DFT results

Compound  Symmetry  System  Functional  Result
BaCaTi2O6  P4/mmm, #123  -1% uniaxial deformation along [001]  r²SCAN+SOC  strain energy Es 1.114 meV atom⁻¹; uniaxial stress (tension positive) -2.992 GPa
Mg4S2SeTe  P3m1, #156  (0001) in-plane biaxial strain of -4.5%  PBE  strain energy Es 30.24 meV atom⁻¹; avg. in-plane stress (+ = tension) -4.239 GPa
BeZnSe2  P3m1, #156  shear strain of +4.5% between the [1-100] and [0001] directions  PBEsol  strain energy Es 3.845 meV atom⁻¹; σ_shear 1.390 GPa
SiGe  Cm, #8  (001) in-plane biaxial strain of -1.6%  CHGNet 0.3.0 (machine-learned potential)  strain energy Es 2.644 meV atom⁻¹; avg. in-plane stress (+ = tension) -1.340 GPa
Y4CdAs4S  R3m  +2% uniaxial strain along [0001], other dimensions held  PET-OMat-S (machine-learned potential)  strain energy Es 2.717 meV atom⁻¹; uniaxial stress (tension positive) 1.333 GPa
TiMo  Cmmm  +3.6% shear strain between [100] and [010]  PET-MAD-S 1.6 (machine-learned potential)  strain energy Es 3.456 meV atom⁻¹; σ_shear 1.914 GPa
Hf3ZrO8  P-4m2  -1.6% biaxial strain in the (100) plane  PBEsol  strain energy Es 5.835 meV atom⁻¹; avg. in-plane stress (+ = tension) -5.372 GPa
Sn2GeSi  Pmm2, #25  (001) in-plane biaxial strain of +3%  LDA  strain energy Es 14.49 meV atom⁻¹; avg. in-plane stress (+ = tension) 2.763 GPa